Q: What does revPBE+D3(BJ) give for zinc silicon nitride in P3m1 (-0.75% biaxial strain in the (0001) plane, indexed on the ordered cell)?
A: The calculated widest gap near the Fermi level is 0.876 eV and the calculated gap between filled and empty levels is 0.876 eV.

Q: What does HSEsol give for RbLuSe2 in R-3m?
A: The calculated widest gap near the Fermi level is 2.884 eV and the calculated gap between filled and empty levels is 2.884 eV.

Q: What does HSE06 give for Cd<sub>5</sub>Hg<sub>2</sub>ZnSe<sub>8</sub> in P1?
A: The calculated widest gap near the Fermi level is 1.112 eV and the calculated gap between filled and empty levels is 1.112 eV.

Task: estimate the AM05 result for Cd<sub>2</sub>ZnTe<sub>3</sub> in P3m1.
Answer: calculated widest gap near the Fermi level 0.753 eV and calculated gap between filled and empty levels 0.753 eV

Q: What does HSE06@PBE give for N substituting for O (next to 1 Cd, 2 Mg and 1 Zn) in MgCdZn2O4 in Pm (1 in 16) (remark: doubtful)?
A: The calculated widest gap near the Fermi level is 1.574 eV.

Task: estimate the HSE06+D3(BJ) result for Si<sub>Al</sub> (site 2 of 2) in Al<sub>2</sub>B<sub>3</sub>N<sub>5</sub> in R3m (substitution level 1/8).
Answer: calculated widest gap near the Fermi level 3.674 eV and calculated gap between filled and empty levels 0.000 eV

Q: What does rev-vdW-DF2 give for GaAlN<sub>2</sub> in Cm?
A: The calculated widest gap near the Fermi level is 2.757 eV and the calculated gap between filled and empty levels is 2.757 eV.

Q: What does PBEsol give for MgCdZnO<sub>3</sub> in P3m1?
A: The calculated widest gap near the Fermi level is 1.041 eV and the calculated gap between filled and empty levels is 1.041 eV.